Simulation summary

4H-SiC in P6_3mc, Fe incorporated on the C sublattice (Fe_C), polytype 4H, C k-site, charge state +2, 2 unpaired e⁻, Fe relaxed off-site; DFT (PBEsol) (remark: from a small supercell, whose images affect the defect strongly; rough, as it relaxed to another structure than r2SCAN's; that move may be an artifact of one k-point; sensitive to a small gap between the defect's levels); spring constant for stretching between iron and each of the 2 closest carbon atoms adjacent to it or to its initial position 5.5 eV/Å²; longitudinal spring constant between iron and its 3rd nearest carbon atom among the neighbors of its relaxed and initial positions 6.5 eV/Å²; spring constant for stretching between iron and each of the 2 closest silicon atoms adjacent to it or to its initial position 12.2 eV/Å²; longitudinal spring constant between iron and its 3rd nearest silicon atom among the neighbors of its relaxed and initial positions 10.0 eV/Å²; radial force constant for the 4th shortest Fe–Si contact (counting Si atoms neighbouring Fe or its unrelaxed site) 4.2 eV/Å²; radial force constant for the 5th shortest Fe–Si contact (counting Si atoms neighbouring Fe or its unrelaxed site) -1.6 eV/Å²